Formula & System & Method & Remark & Charge state of lowest formation energy for E$_F$ from E$_v$ to E$_c$ of monolayer MoS$_2$ [e] \\
\hline
interstitial O near the interface of amorphous SiO2 on monolayer MoS2 & 0.2 Å into the monolayer MoS2 from interface 1, bonded to 1 S at charge 0, bonded to 1 S at charge -2 & HSE06+D3(BJ) & one site in one model; shallow levels aren't counted & 0.00 \\
an O vacancy near the interface of amorphous Al2O3 on monolayer MoS2 & 1.5 Å into the amorphous Al2O3 from interface 1, at a site bonded to 3 Al & HSE06+D3(BJ) & one site in one model; shallow levels aren't counted; includes a wider rearrangement of the stack; a lower structure may be missing & 2 \\